Simulation summary

With r2SCAN meta-GGA, we obtain for C solute at the Σ19(116)[1-10] symmetric tilt GB in bcc W (interstitial, 3.23 solute atoms per nm²) a shortest carbon-tungsten distance of 2.24 angstrom, a QTAIM (Bader) atomic charge of the C solute of -1.67 e and an increase in normal expansion over the pure, solute-free grain boundary of 0.02 angstrom.